| Crystal | Symmetry | System | Theory | Remark | DMFT-calculated dc resistivity in the PM phase at 600 K [μΩ·cm] | Paramagnetic-state thermoelectric power at 600 K from dynamical mean-field theory [μV K⁻¹] |
|---|---|---|---|---|---|---|
| monoclinic LiTi3O6 | Cm | double counting: fixed, bands: r2scan, kelvin: 600 | r2SCAN+DMFT at 600 K with a fixed double counting, paramagnetic, with an assumed rate for phonons | with mostly assumed scattering | 404 | -42.5 |
| rhombohedral Y2Mn5Co12 | R-3m | j: 1.1, double counting: fixed, bands: r2scan, kelvin: 600 | r2SCAN+DMFT at 600 K with J = 1.1 eV and a fixed double counting, paramagnetic, with an assumed rate for phonons | - | 126 | 7 |